We ran r2SCAN+rVV10 on Cs₂CuI₃Br [Immm, no. 71] and found that its absolute value of the spin moment μ_S at the Cu site (SOC included) is 0.12 Bohr magnetons and its total spin magnetization with SOC is 0.25 μB per formula unit.
We ran r2SCAN+U on Ba4FeRe2O12 [C2/m] and found that its absolute value of the spin moment μ_S at the Fe site (SOC included) is 3.50 Bohr magnetons.
When antiperovskite Ti₃TlN is calculated with r2SCAN meta-GGA, the absolute value of the spin moment μ_S at the Ti site (SOC included) is 0.47 Bohr magnetons.
When CaIrSiO6 [P-31c] is calculated with r2SCAN meta-GGA, the absolute value of the spin moment μ_S at the Ir site (SOC included) is 0.99 Bohr magnetons and the absolute value of the spin moment μ_S at the O site (SOC included) is 0.15 Bohr magnetons.
We ran r2SCAN meta-GGA on Sr₂NiPt₄Sb₃ [P4̄m2, no. 115] and found that its absolute value of the spin moment μ_S at the Ni site (SOC included) is 0.90 Bohr magnetons and its total spin magnetization with SOC is 0.92 μB per formula unit.
When PbMn₃(CO₃)₄ [R32, no. 155] is calculated with r2SCAN+U, the absolute value of the spin moment μ_S at the Mn site (SOC included) is 4.24 Bohr magnetons.
We ran r2SCAN+U on PaPuO₄ [R3̄m, no. 166] and found that its absolute value of the spin moment μ_S at the Pu site (SOC included) is 4.27 Bohr magnetons.
When Ti3Co2Au [P4/mmm] is calculated with r2SCAN meta-GGA, the absolute value of the spin moment μ_S at the Co site (SOC included) is 1.36 Bohr magnetons and the total spin magnetization with SOC is 2.56 μB per formula unit.
When NiPdPtZn [I-4m2] is calculated with r2SCAN meta-GGA, the absolute value of the spin moment μ_S at the Ni site (SOC included) is 0.97 Bohr magnetons, the absolute value of the spin moment μ_S at the Pd site (SOC included) is 0.17 Bohr magnetons, the absolute value of the spin moment μ_S at the Pt site (SOC included) is 0.21 Bohr magnetons and the total spin magnetization with SOC is 1.26 μB per formula unit.
When CaMnSn₂Br₈ [P2/m, no. 10] is calculated with r2SCAN+U+rVV10, the absolute value of the spin moment μ_S at the Mn site (SOC included) is 4.57 Bohr magnetons.
When FrAgPaS3 [Cmcm] is calculated with r2SCAN+rVV10, the absolute value of the spin moment μ_S at the Pa site (SOC included) is 0.86 Bohr magnetons.
We ran r2SCAN meta-GGA on NiPt₅Ga₂ [Pbam, no. 55] and found that its absolute value of the spin moment μ_S at the Ni site (SOC included) is 0.85 Bohr magnetons and its total spin magnetization with SOC is 1.22 μB per formula unit.
When VAt₂ [P3̄m1, no. 164] is calculated with r2SCAN+rVV10, the absolute value of the spin moment μ_S at the V site (SOC included) is 2.73 Bohr magnetons.
We ran r2SCAN meta-GGA on CrMn₂SbN [P4/mmm, no. 123] and found that its absolute value of the spin moment μ_S at the Cr site (SOC included) is 2.89 Bohr magnetons and its absolute value of the spin moment μ_S at the Mn site (SOC included) is 3.54 Bohr magnetons.
When Cu₃AuF₈ [P1̄, no. 2] is calculated with r2SCAN meta-GGA, the absolute value of the spin moment μ_S at the Cu site (SOC included) is 0.73 Bohr magnetons and the absolute value of the spin moment μ_S at the Au site (SOC included) is 0.49 Bohr magnetons.
We ran r2SCAN+U on AcNiOsO₆ [P312, no. 149] and found that its absolute value of the spin moment μ_S at the Ni site (SOC included) is 1.65 Bohr magnetons and its absolute value of the spin moment μ_S at the Os site (SOC included) is 0.38 Bohr magnetons.